formula & space group & system & method & remark & result \\
\hline
monoclinic HfO$_2$ & P2$_1$/c & La on the Hf site next to Lu on the Hf site (LaHf–LuHf), charge -1, spin 1/2, about C1 symmetry, nucleus: Hf with 7 O at 2.04 to 2.22 Å, 3.03 Å from the atom with the most spin & HSE06 & this charge is never the stable one & net spin on the atom (in its Voronoi cell) -0.005 electrons; net d spin on the atom (in its PAW sphere) -0.004 electrons \\
zinc-blende GaP & F$\bar{4}$3m & Au on the Ga site (AuGa), charge +1, spin 3/2, about Td symmetry, nucleus: Ga with 4 P at 2.36 Å, 9.44 Å from the atom with the most spin, mean of 4 alike & DD-PBE0 on HSE06 geometries & the ground state is unsure & net spin on the atom (in its Voronoi cell) 0.000 electrons \\
cubic diamond (C) & - & substitutional Sn next to a vacancy (SnC–VC), charge -1, spin 1/2, about C2h symmetry, nucleus: Sn with 6 C at 2.08 to 2.09 Å, part of the defect, 2.09 Å from the atom with the most spin & DD-PBE0 on HSE06 geometries & - & net spin on the atom (in its Voronoi cell) 0.007 electrons \\
monoclinic ZrO$_2$ & - & Pd on the Zr site (PdZr), charge -1, spin 1/2, about C1 symmetry, nucleus: Pd with 6 O at 1.97 to 2.25 Å, part of the defect and with the most spin & DD-PBE0 on HSE06 geometries & - & net spin on the atom (in its Voronoi cell) 0.653 electrons \\